DFT results

Task: estimate the DFT-PBEsol result for amorphous VN (begun with parallel moments) (remark: a learned potential made the glass).
Answer: net magnetic moment 0 μB/atom